Computed values

solid Re(Et)O3 (P21/c phase, molecular solid, 4 formula units in each primitive cell) was studied in PBE0-D4//rev-vdW-DF2 (remark: the same calculation in rev-vdW-DF2 missed its lab check on differences between like compounds), where its E_sub (no ZPE or thermal corrections) equals 77.5 kJ mol⁻¹, its molar enthalpy of sublimation at T = 298 K equals 73.2 kJ mol⁻¹ and its D4 London dispersion contribution to the sublimation energy (no vibrations) equals 65.7 kJ mol⁻¹.
Within DD-PBE0 on HSE06 geometries, the N-Ga pair (N(As)–Ga(As)) in GaAs (charge -1, spin 1/2, about C1 symmetry, nucleus: As with 4 Ga at 2.45 to 2.50 Å, 4.0 Å from the atom with the most spin) (remark: the isotropic part lacks core polarization) is found to have an isotropic part of the ⁷⁵As hyperfine interaction of 49.8 MHz and a ⁷⁵As anisotropic hyperfine constant b (A∥ = a + 2b) of 18.5 MHz.
Within LAK on r2SCAN geometries, a Ga atom (bonded to 5 O; to 4 O without the defect; 2.34 Å from the defect) at interstitial H (charge +1; as a hydroxyl; nearest metals Ga at 2.3 Å, Ga at 2.6 Å, In at 2.8 Å, Zn at 2.9 Å and In at 3.0 Å) in a-InGaZnO4 model prepared by cooling at 3 K/ps (remark: such values missed their lab check; a learned potential made the glass; includes a lasting rearrangement of the glass) is found to have a NQCC C_Q for Ga-71 of -18.7 MHz.
Within RPBE//rev-vdW-DF2, the reaction Rh(CH2CHCH2)(CO)2* → Rh(CH2CHCH)(CO)2* + H* on Si-terminated MnP-type RhSi(011) (axes b < a < c) precovered with 12.6 H per nm² (supercell area of 1.58 nm²) (remark: the layer rearranges into a higher form than its reference, and a lower one may exist; the reactant is unbound in this method, so this means little) is found to have a barrier height from the adsorbed reactant to the transition state of 2.01 eV.
Within harmonic transition-state theory on optB88-vdW//rev-vdW-DF2, SiHBr3* → SiBr3* + H* on the Si-terminated Mo5Si3(110) surface (remark: the same calculation in rev-vdW-DF2 missed its lab check on barriers; the saddle is mainly another motion than the bond's breaking) is found to have a log10 of the forward rate coefficient in s⁻¹ at 200 °C of 11.5, a log10 of the forward rate coefficient in s⁻¹ at 300 °C of 11.7, a log10 of the forward rate coefficient in s⁻¹ at 400 °C of 11.8, a log10 of the backward rate constant in site⁻¹ s⁻¹ at 300 °C and unit coverages of 1.2 and a log10 of the reaction probability per gas-surface collision at 300 °C of -0.2.
The reaction WCl4* → WCl3* + Cl* (further dissociation; following WCl5 → WCl4* + Cl*; the grafted W is bonded to seven Cu of the surface) on clean Cu(111) (0.88 nm² supercell) was studied in transition-state theory on RPBE//r2SCAN+rVV10 (remark: not checked against measurements), where its base-10 logarithm of the barrier-crossing rate constant in s⁻¹ at 100 °C equals 11.6 and its base-10 logarithm of the barrier-crossing rate constant in s⁻¹ at 200 °C equals 12.0.
Within PBEsol + Landauer transport, the magnesium-containing Σ = 13 (510)[001] symmetrical tilt boundary in body-centred cubic Mo (substituted for Mo, areal solute concentration 1.32 atoms/nm²) (remark: the same calculation in r2SCAN missed its lab check on pure metals' clean boundaries; may not be converged) is found to have an added area-specific resistance vs. the undoped boundary of 0.208 fΩ m², an ASR (area-specific resistance) of 0.768 fΩ m², a mean reflection coefficient for electrons of 49.4 % and a Landauer conductance per unit area of 0.6432 ×10¹⁵ S/m².
Cl at an interstitial site in amorphous In-Ga oxide (In:Ga = 1:2 at. ratio) (EF = E_CBM, μ = ½E(Cl2)) was studied in r2SCAN meta-GGA (remark: a learned potential made the glass; not checked against measurements), where its standard deviation of the formation energy over sites, charge state -1 equals 0.16 eV.